DFT results

[r2SCAN, for one domain at 0 K] Ba2O5W (P4mm, tetragonal): absolute value of the piezoelectric charge constant d33 along the c axis = 26.6 pC/N
[r2SCAN, for one domain at 0 K] Al2CaMg3Na2S8 (P1, triclinic): absolute value of the piezoelectric charge constant d33 along the c axis = 33.6 pC/N